Simulation summary

Calculations on a bilayer of WSSe (Se-W-S from the bottom) on WSSe (S-W-Se from the bottom) with its upper layer shifted 5/12 of the cell's long diagonal from AbA AbA stacking (at +4% biaxial strain, sites lettered from the bottom, anions in capitals, AbA BcB is at 1/3) with r2SCAN+rVV10 (remark: not checked against measurements) yield a total energy minus that of the AbA BcB stacking sequence of 8.66 meV per unit cell, a vdW gap d_vdW (atomic plane to atomic plane) of 3.331 angstrom and an electrostatic potential offset between vacuum plateaus (top minus bottom) of -31.6 mV.